| Crystal | Space group | Case | Theory | Result |
|---|---|---|---|---|
| Y2Co3RhB4C2 | C222 | - | DFT (r2SCAN) | mean density of states in a window of roughly ±0.4 eV centred on E_F 0.688 states/eV per atom; energy relative to the composition-weighted average of YRh₂B₂C and YCo₂B₂C in their I4/mmm forms 5.347 meV atom⁻¹ |
| CaMg₂Au₂ | I4/mmm | Hf atom occupying a Ca lattice site (Hf_Ca), 1/5 substitution | DFT (r2SCAN) | mean density of states in a window of roughly ±0.4 eV centred on E_F 0.443 states/eV per atom |